Calculated properties

1. tetragonal K2LiCrF6 (space group P4/mmm, no. 123): r2SCAN+U E_form -3.1 eV atom⁻¹
2. C2H4O3Se (space group P-1): r2SCAN+D4 E_form -0.4 eV atom⁻¹
3. CrWO4 (space group Cmmm): r2SCAN+U shear modulus 124 GPa, Young's modulus E 318 GPa
4. tetragonal RbBrCl3 (space group I4/mmm, no. 139): r2SCAN E_form -0.9 eV atom⁻¹
5. Sr2FeAs2 (space group Ibam): r2SCAN+rVV10 net magnetization 0.0 μB per atom
6. PbCO3 (space group P213): G0W0 with the Bethe-Salpeter equation (from r2SCAN) lowest direct exciton energy (G0W0+BSE) 5.53 eV, calculated electron–hole binding energy counted in the optical gap E_opt 1.30 eV
7. orthorhombic lead hydroxide (Pb(OH)2) (space group Fdd2, no. 43): DD-RSH-CAM with spin-orbit coupling calculated band-gap energy 5.6 eV
8. hexagonal RbVBr3 (space group P63/mmc, no. 194): r2SCAN+U current spin polarization P (maximized over direction) 0.0 %, maximum altermagnetic spin splitting 0.00 eV, avg. altermagnetic splitting ΔE_avg 0.000 eV, E(lowest non-altermagnetic order) − E(lowest altermagnetic order) -0.7 meV per magnetic atom
9. monoclinic Sc5MnSi4 (space group C2/m, no. 12): PBE mass density 3.59 g/cm3, E_compound − E_competing phases 58 meV atom⁻¹, crystal binding energy relative to isolated atoms 4.96 eV atom⁻¹, electronic density of states at the Fermi level N(E_F) 0.73 per eV per atom
10. ilmenite CdTiO3 (space group R-3), gap: HSE06: the Bethe-Salpeter equation (on r2SCAN's bands) BSE binding energy of the lowest singlet exciton 0.583 eV, splitting between the lowest singlet and the lowest bright exciton 0.000 meV, total oscillator strength of the lowest bright exciton 0.19 per nm³, f_osc (first bright exciton, optimal polarization) 0.3 per nm³, singlet–triplet energy gap ΔE_ST 110.0 meV
11. rhombohedral Rb2Cd(CO3)2 (space group R-3m, no. 166): r2SCAN shear modulus 14 GPa, Young's modulus E 38 GPa
12. tetragonal K3Zn2F7 (space group I4/mmm, no. 139): r2SCAN+rVV10 E_form -2.9 eV atom⁻¹